Calculated properties

| Formula | Space group | System | Method | Result |
|---|---|---|---|---|
| Sr$_2$ZrHfO$_6$ | Amm2 | pressurized to 2 GPa | PBE | V/N 14 Å3/atom |
| CsRbSnF6 | P3m1 | - | PBEsol | a 6.181 Å; unit-cell parameter c 4.908 Å; ρ$_{calc}$ 4.613 g cm⁻³; average distance from each atom to its closest neighbor 2.220 Å; smallest first-neighbour distance of tin 1.991 Å; distance from tin to the furthest atom in its first coordination sphere 1.994 Å |
| HfWSi | P3m1 | - | PET-OMat-S (machine-learned potential) | single-crystal elastic constant C44 91.70 GPa; Poisson's ratio from the Hill-averaged bulk and shear moduli 0.352; polycrystalline P-wave velocity 4.254 km s⁻¹; shear sound speed (polycrystalline) 2.032 km s⁻¹; θ$_D$^el 259.7 K |
| CsCl-type CoSi | Pm-3m | - | PBEsol | net spin moment 0.2 μ_B/atom |
| LaYAl2O6 | R32 | +1% uniaxial strain along [0001] | r²SCAN | V/N 11 Å3/atom |
| TiIr$_3$O$_8$ | Cmmm | -2% [001] uniaxial strain | PBE | theoretical electronic band gap 0.0 eV |
| ZrSnO$_4$ | Cmmm | - | HSE06 | theoretical E$_g$ (direct) 3.670 eV |
| ZrSeS | P-3m1 | - | r2SCAN+D3(BJ) | formation energy -1.5 eV/atom |
| Cd$_3$SeTe$_2$ | Imm2 | (001) in-plane biaxial strain of +0.75% | HSE06@PBE | theoretical electronic band gap 1.3 eV |
| LiMn2S4 | Fd-3m | -1.5% uniaxial strain along [110] | PBE | V/N 17 Å3/atom |
| Ti$_2$CN | R-3m | - | PBE | a 3.030 Å; unit-cell parameter c 14.89 Å; ρ$_{calc}$ 5.122 g cm⁻³; average distance from each atom to its closest neighbor 2.142 Å |
| AlSbO4 | P3121 | - | PBE | V/N 16 Å3/atom |